Simulation summary

[DFT (PBEsol)] ordered K₀.₂₅Na₀.₇₅ (Fm3̄m): mean atomic volume = 43.3 Å³ per atom